Hf₃ZrO₈ (#12), neutral vacancy on the O sublattice (V_{O}) (site 1 of 3), simulation box of 36 atoms
functional: r2SCAN
computed widest gap near the Fermi level: 2.714 eV
computed gap between filled and empty levels: 1.244 eV

In₃GaAl₃N₇ (#160), substitutional C on the N site (C_{N}) (site 3 of 7), substitution level 1/21
functional: PBEsol
remark: doubtful
net spin moment of the cell: 0.232 μB
largest spin moment on one atom: 0.033 μB

Co₂Pd₂Ni (#107)
functional: r2SCAN
net magnetic moment: 1.0 μB/atom

ScNbGe (#139)
functional: PBEsol
density of states within about 0.2 eV of the Fermi level: 1.037 states/eV per atom
elastic constant C11: 147.6 GPa
elastic constant C12: 147.6 GPa
elastic constant C13: 64.88 GPa
elastic constant C33: 241.8 GPa
elastic constant C44: 66.03 GPa

Be₃HgTe₄ (#215)
functional: HSE06
lattice constant a: 5.873 Å
density: 6.051 g/cm³
mean distance to the nearest neighbour: 2.516 Å
mean distance from Te to its 4 nearest neighbours: 2.548 Å

hexagonal-diamond Ge, H substitutional (H_{Ge}), substitution level 1/48
functional: LDA
computed gap between filled and empty levels: 0.000 eV

PdNi6 (I4/mmm)
functional: r2SCAN
lattice constant a: 2.540 Å
lattice constant c: 24.38 Å

Y₃Pd₂In₃ (#157), neutral antisite Y on the In sublattice (Y_{In}), 24-atom cell, chemical potentials of the pure elements
functional: PET-MAD-S 1.6 (machine-learned potential)
formation energy: 1.0 eV

RbMg₄Sb₃ (#123), neutral vacancy on the Sb sublattice (V_{Sb}) (4-fold site), simulation box of 32 atoms
functional: PBEsol+D3(BJ)
remark: doubtful
net spin moment of the cell: 0.959 μB

Ba₂CuAu₃P₈ (#5)
functional: PBEsol
volume: 22 Å³/atom

Mg₄CuIn (#15), (001) surface, 9.9 Å thin film
functional: r2SCAN
surface energy: 0.9 J/m2

Ga5N2As2Sb (R3m)
functional: HSE06
remark: doubtful: it includes the strain energy of another functional's geometry
formation energy: 0.0 eV/atom

CsNaPo (#129), (100) surface, 8.0 Å thin film
functional: HSEsol
computed smallest direct gap: 1.874 eV

Ag₂HgSnS₂Se₂ (#42), substitutional As on the S site (As_{S}), 12.5% As-doped
functional: HSE06
computed widest gap near the Fermi level: 0.210 eV
computed gap between filled and empty levels: 0.000 eV

LaFe (#166), (11-20) surface, 7.9 Å thin film
functional: HSE06
density of states within about 0.2 eV of the Fermi level: 0.677 states/eV per atom
spin polarisation near the Fermi level: -35.89 %

TaW₂S₄Se₂, two-dimensional (2D) nanosheet
functional: HSE06
density of states within about 0.4 eV of the Fermi level: 0.230 states/eV per atom

KLaFe₂O₆ (#123), neutral vacancy on the O sublattice (V_{O}) (site 2 of 3), simulation box of 40 atoms
functional: PBEsol+DMFT
largest lasting moment of a d shell in the paramagnet: 4.091 μB
largest instantaneous moment of a d shell: 4.205 μB

Ti₄FeZn (#123), (110) surface, 8.3 Å thin film
functional: r2SCAN
density of states within about 0.2 eV of the Fermi level: 0.811 states/eV per atom
spin polarisation near the Fermi level: -0.29 %
largest spin moment on one atom: 1.377 μB

Hf₃O (#182), (11-20) surface, 5.5 Å thin film
functional: r2SCAN
surface energy: 2.5 J/m2

Ag₂HgBr₄ (#121), (101) surface, 16.1 Å thin film
functional: PBEsol
ionization energy: 6.4 eV

CdHgZnSe3 (Cm), (010) surface, 10.5 Å film
functional: HSE06
surface energy: 0.3 J/m2

Y₂InAlN₄ (#6), substitutional Si on the Al site (Si_{Al}), substitution level 1/4
functional: BLYP
remark: doubtful: it includes the strain energy of another functional's geometry
substitution energy: 1.5 eV

MgIr₂In (#225), neutral antisite Mg on the In sublattice (Mg_{In}), 32-atom cell, chemical potentials of the pure elements
functional: LDA
remark: doubtful: it includes the strain energy of another functional's geometry
formation energy: 0.1 eV

Ba₂VO₄ (#139), (001) surface, 13.3 Å thin film
functional: MS0
remark: doubtful: it includes the strain energy of another functional's geometry
surface energy: 0.3 J/m2

Cu₂NiAsS₄ (#121), substitutional Co on the Cu site (Co_{Cu}), substitution level 1/8
functional: SevenNet-l3i5 (machine-learned potential)
substitution energy: -0.2 eV

NiIn3 (P42/mnm), (100) surface, 13.5 Å film
functional: PBEsol
density of states within about 0.2 eV of the Fermi level: 0.541 states/eV per atom

Zr2TaSnSe8 (Pm)
functional: r2SCAN+D3(BJ)-ATM
volume: 25 Å³/atom

PdPtSi₂ (#31)
functional: AM05
density of states within about 0.4 eV of the Fermi level: 0.272 states/eV per atom

Zr₅C₃Sn₂ (#2), neutral vacancy on the Zr sublattice (V_{Zr}) (site 3 of 3), 30-atom cell, chemical potentials of the pure elements
functional: r2SCAN
formation energy: 5.0 eV

FrScSe2 (P63/mmc), Cs substituting for Fr, 1 in 8
functional: HSE06
remark: doubtful: it includes the strain energy of another functional's geometry
substitution energy: -0.2 eV

Ta₅As₂P₃ (#187), substitutional B on the P site (B_{P}) (site 2 of 2), substitution level 1/9
functional: r2SCAN
density of states within about 0.4 eV of the Fermi level: 0.353 states/eV per atom

LaAl₂Ge₂ (#164), substitutional Zn on the Al site (Zn_{Al}), substitution level 1/12
functional: r2SCAN
density of states within about 0.4 eV of the Fermi level: 0.335 states/eV per atom